Calculated properties

* cubic boron monoarsenide, As_B, charge +2, atom: B with 4 As at 2.05 to 2.07 Å, 3.4 Å from the defect: r2SCAN ΔSCF (remark: such values missed their lab check, which had only other elements) core-level B 1s binding-energy shift (relative to the perfect crystal) 0.86 eV, initial-state part of the B 1s shift (relative to the perfect crystal) 0.88 eV, final-state (screening) part of the B 1s shift (relative to the perfect crystal) -0.02 eV
* sinoite (disilicon dinitride oxide), F_O-B_Si, charge 0, atom: B with 3 N at 1.48 to 1.49 Å, part of the defect: r2SCAN ΔSCF (remark: such values missed their lab check, which had only other elements) core-level B 1s binding-energy shift (relative to B on Si's site at charge -1) 0.29 eV, initial-state part of the B 1s shift (relative to B on Si's site at charge -1) 0.45 eV, final-state (screening) part of the B 1s shift (relative to B on Si's site at charge -1) -0.16 eV
* 4H-carborundum, F_i-B_Si, 4H polytype, charge 0, on the Si site with 4 C at 1.89 to 1.90 Å, atom: B with 1 F at 1.52 Å and 3 C at 1.67 to 1.72 Å, part of the defect: PBEsol ΔSCF on r2SCAN geometries (remark: such values missed their lab check, which had only other elements) core-level B 1s binding-energy shift (relative to B on Si's site at charge -1) 1.48 eV
* zinc-blende boron nitride, H_i, charge -1, atom: B with 1 H at 1.18 Å and 4 N at 1.57 to 1.98 Å, 1.2 Å from the defect: PBEsol ΔSCF on r2SCAN geometries (remark: such values missed their lab check, which had only other elements) core-level B 1s binding-energy shift (relative to the perfect crystal) -1.75 eV
* zinc-blende SiGe, P_Si-B_Ge, an ordered alloy, charge 0, atom: B with 1 P at 2.07 Å and 3 Si at 2.11 Å, part of the defect: HSE06 ΔSCF on r2SCAN geometries (remark: such values missed their lab check, which had only other elements; one k-point can split like atoms by about 0.3 eV) core-level B 1s binding-energy shift (relative to B on Ge's site at charge -1) 0.93 eV
* h-BN on monolayer WSe2, B atom (bonded to 3 N at 1.44 Å; 1.8 Å into the h-BN from the interface) in a stack: PBEsol ΔSCF on HSE06+D3(BJ) geometries (remark: atoms' shifts narrowly missed their lab check; one small model of the interface) core-level B 1s binding-energy shift (relative to the mean line inside the h-BN) -0.08 eV, initial-state part of the B 1s shift (relative to the mean line inside the h-BN) 0.01 eV, final-state (screening) part of the B 1s shift (relative to the mean line inside the h-BN) -0.09 eV
* amorphous InGaZnO4 surface with OH at an areal density of 6.9 nm⁻², B atom (bonded to 3 F, and to O of the surface) of intact adsorbed BF3, coverage 0.86 per nm²: HSE06 ΔSCF on r2SCAN+rVV10 geometries (remark: not checked against measurements; one small patch, and a learned potential made the glass; the surface is metastable, as it has a lower form; partly dissociated, with a bond stretched by over 18%; a bond of the surface opens) core-level B 1s binding-energy shift (relative to B bonded to 3 F in gaseous BF3) -4.11 eV
* bare, unpassivated (110) RuAl, B atom (bonded to 4 H and B, and to Ru of the surface) of intact adsorbed B2H6, coverage 1.00 per nm²: r2SCAN ΔSCF on r2SCAN+rVV10 geometries (remark: not checked against measurements; at best metastable, as a reacted form is lower) core-level B 1s binding-energy shift (relative to B bonded to 4 H and B in gaseous B2H6, after adding the adsorbate-free surface's work function) -2.18 eV, initial-state part of the B 1s shift (relative to B bonded to 4 H and B in gaseous B2H6, after adding the adsorbate-free surface's work function) 1.76 eV, final-state (screening) part of the B 1s shift (relative to B bonded to 4 H and B in gaseous B2H6, after adding the adsorbate-free surface's work function) -3.94 eV
* clean (001) face of TiSi2 in the C54 structure, B atom (bonded to 4 H and B, and to Ti of the surface) of intact adsorbed B2H6, coverage 0.64 per nm²: r2SCAN ΔSCF on r2SCAN+rVV10 geometries (remark: not checked against measurements; the thin slab distorts; the surface is metastable, as it has a lower form; at best metastable, as a reacted form is lower) core-level B 1s binding-energy shift (relative to B bonded to 4 H and B in gaseous B2H6, after adding the adsorbate-free surface's work function) -3.14 eV, initial-state part of the B 1s shift (relative to B bonded to 4 H and B in gaseous B2H6, after adding the adsorbate-free surface's work function) 0.93 eV, final-state (screening) part of the B 1s shift (relative to B bonded to 4 H and B in gaseous B2H6, after adding the adsorbate-free surface's work function) -4.07 eV
* 2H-aluminium nitride, H_i-B_Al, charge +1, atom: B with 3 N at 1.52 to 1.53 Å, part of the defect: HSE06 ΔSCF on r2SCAN geometries (remark: such values missed their lab check, which had only other elements) core-level B 1s binding-energy shift (relative to B on Al's site at charge 0) 0.72 eV
* alpha-quartz silicon dioxide in P3_221, F_O-B_Si, charge 0, atom: B with 3 O at 1.36 to 1.37 Å, part of the defect: r2SCAN ΔSCF (remark: such values missed their lab check, which had only other elements) core-level B 1s binding-energy shift (relative to B on Si's site at charge -1) 1.52 eV, initial-state part of the B 1s shift (relative to B on Si's site at charge -1) 1.45 eV, final-state (screening) part of the B 1s shift (relative to B on Si's site at charge -1) 0.07 eV
* Mo(110)-(2×1) with 0.5 ML of O in threefold hollow sites, B atom (bonded to 3 F, and to O of the surface) of intact adsorbed BF3, coverage 0.89 per nm²: RPBE ΔSCF on r2SCAN+rVV10 geometries (remark: not checked against measurements) core-level B 1s binding-energy shift (relative to B bonded to 3 F in gaseous BF3, after adding the adsorbate-free surface's work function) -4.10 eV
* hydroxylated α-Al2O3(0001), with 15.3 bridging OH per nm², B atom (in B2H5; bonded to 3 H and B, and to O of the surface) of the adsorbed product of the step O-H* + B2H6 → O-B2H5* + H2, coverage 0.73 per nm²: PBEsol ΔSCF on r2SCAN+rVV10 geometries (remark: not checked against measurements; the product may have lower forms) core-level B 1s binding-energy shift (relative to B bonded to 4 H and B in gaseous B2H6) -1.11 eV
* clean NiSi(010) surface (indexed in Pnma with b as the shortest axis), B atom (bonded to 4 H and B, and to 2 Ni of the surface) of intact adsorbed B2H6, coverage 0.89 per nm²: PBEsol ΔSCF on r2SCAN+rVV10 geometries (remark: not checked against measurements; the thin slab distorts; the surface is metastable, as it has a lower form; at best metastable, as a reacted form is lower; a bond of the surface opens) core-level B 1s binding-energy shift (relative to B bonded to 4 H and B in gaseous B2H6, after adding the adsorbate-free surface's work function) -1.69 eV
* bare Rh(111), B atom (in B2H5; bonded to 3 H and B, and to 2 Rh of the surface; one of 2 alike) of reacted B2H6 (split into B2H5 (on Rh) and H (on Rh)), coverage 1.01 per nm²: r2SCAN ΔSCF on r2SCAN+rVV10 geometries (remark: not checked against measurements; other products may be lower) core-level B 1s binding-energy shift (relative to B bonded to 4 H and B in gaseous B2H6, after adding the adsorbate-free surface's work function) -2.73 eV, initial-state part of the B 1s shift (relative to B bonded to 4 H and B in gaseous B2H6, after adding the adsorbate-free surface's work function) 0.98 eV, final-state (screening) part of the B 1s shift (relative to B bonded to 4 H and B in gaseous B2H6, after adding the adsorbate-free surface's work function) -3.71 eV
* beta-trisilicon tetranitride in P6_3/m, Ge_Si-B_Si, charge -1, atom: B with 4 N at 1.58 to 1.64 Å, part of the defect: r2SCAN ΔSCF (remark: such values missed their lab check, which had only other elements) core-level B 1s binding-energy shift (relative to B on Si's site at charge -1) -0.03 eV, initial-state part of the B 1s shift (relative to B on Si's site at charge -1) -0.03 eV, final-state (screening) part of the B 1s shift (relative to B on Si's site at charge -1) 0.00 eV